Calculated properties

[r2SCAN+U] Zn3FeO4 (P4/mmm) (remark: the magnetic order is undecided): largest atom-resolved magnetic moment = 3.43 μ_B, volume magnetization μ_0M = 0.00 T
[r2SCAN] MoW2Si3 (P4/nmm): enthalpy of formation = -0.28 eV/atom
[r2SCAN+U] Fe5ZnO8 (F-43m): ρ_calc = 5.16 g/cm3, energy relative to the most stable decomposition products = 8 meV per atom
[r2SCAN] SrCa2Fe2O5Cl2 (I4/mmm), (001) surface: surface energy γ = 0.11 J/m^2